Computed values

1. tetragonal V3Fe2(101) slab (P4/mmm), thickness t = 11.2 Å: PBEsol (remark: doubtful) surface energy 3.25 J/m²
2. hexagonal CaMgCu(10-10) slab (P-62m), thickness t = 19.5 Å: r2SCAN surface energy 0.83 J/m²